{"formula": "underdense amorphous InGaZnO4 of density 5.24 g/cm³", "case": "O atom (bonded to 3 In and 1 Ga; 3.43 Å from the defect) at interstitial H (charge -1; as a hydroxyl; nearest metals In at 2.5 Å, In at 2.7 Å, Zn at 2.8 Å, In at 2.8 Å and In at 3.1 Å)", "xc": "HSE06 on r2SCAN geometries", "remark": "such values missed their lab check; a learned potential made the glass; metals trap two of the electrons, and in HSE06 such forms are almost never as stable as charge +1; includes a lasting rearrangement of the glass", "nuclear quadrupole coupling constant C_Q of ¹⁷O [MHz]": -2.86}
{"formula": "non-crystalline In–Ga–Zn oxide with [In]:[Ga]:[Zn] = 1:4:1", "case": "O atom (bonded to 1 In and 2 Ga at 1.79 to 2.18 Å), quenched sample no. 2, free of defects", "xc": "r2SCAN with semicore states", "remark": "such values missed their lab check; a learned potential made the glass", "nuclear quadrupole coupling constant C_Q of ¹⁷O [MHz]": 5.01}
{"formula": "amorphous In-Ga mixed oxide with a molar In-to-Ga ratio of 1:1", "case": "O atom (bonded to 2 In and 1 Ga; 2.54 Å from the defect) at an O vacancy (charge +2; the missing O was bonded to 3 In; nearest metals In at 1.9 Å, In at 2.3 Å, In at 2.4 Å, In at 3.1 Å and Ga at 3.2 Å)", "xc": "HSE06 on r2SCAN geometries", "remark": "such values missed their lab check; a learned potential made the glass", "nuclear quadrupole coupling constant C_Q of ¹⁷O [MHz]": -3.60}
{"formula": "non-crystalline In–Ga–Zn oxide with [In]:[Ga]:[Zn] = 3:1:2", "case": "O atom (bonded to 1 In, 1 Ga and 1 Zn at 1.92 to 2.05 Å), quenched sample no. 5, free of defects", "xc": "HSE06 on r2SCAN geometries", "remark": "such values missed their lab check; a learned potential made the glass", "nuclear quadrupole coupling constant C_Q of ¹⁷O [MHz]": 4.55}
{"formula": "non-crystalline In–Ga–Zn oxide with [In]:[Ga]:[Zn] = 2:1:2", "case": "O atom (bonded to 2 In and 1 Ga; 3.10 Å from the defect) at an O vacancy holding one H (charge +1; as H on metal; the missing O was bonded to 3 In and 1 Ga; nearest metals Ga at 1.8 Å, In at 2.4 Å, In at 2.5 Å, In at 2.5 Å and Ga at 3.6 Å)", "xc": "LAK on r2SCAN geometries", "remark": "such values missed their lab check; a learned potential made the glass", "nuclear quadrupole coupling constant C_Q of ¹⁷O [MHz]": 5.37}
{"formula": "amorphous In-Ga-Zn oxide (In:Ga:Zn = 1:3:2)", "case": "O atom (bonded to 1 In and 3 Zn; to 1 In and 2 Ga without the defect; 3.92 Å from the defect) at interstitial H (charge -1; as a hydroxyl; nearest metals Zn at 2.3 Å, Ga at 2.4 Å, Ga at 2.4 Å, In at 2.8 Å and In at 3.2 Å)", "xc": "r²SCAN", "remark": "such values missed their lab check; a learned potential made the glass; metals trap two of the electrons, and in HSE06 such forms are almost never as stable as charge +1; includes a lasting rearrangement of the glass", "nuclear quadrupole coupling constant C_Q of ¹⁷O [MHz]": -4.41, "quadrupolar asymmetry parameter ηQ": 0.61}